DFT results

formula  system  theory  remark  segregation energy from the film's middle (negative if favorable) [eV per Nd]
unsupported (100) nanosheet comprising 6 cationic layers of orthorhombic Pca21-ZrO2  polar axis c, 1×2 cell, bare, doped with 2 Nd for Zr and 1 O vacancy per 51 Å² cell, dopants in the second cation layer  r²SCAN on r²SCAN+rVV10 geometries  the same calculation in r2SCAN+rVV10 missed its lab check; the doped film is only metastable with the dopants in the middle  -0.049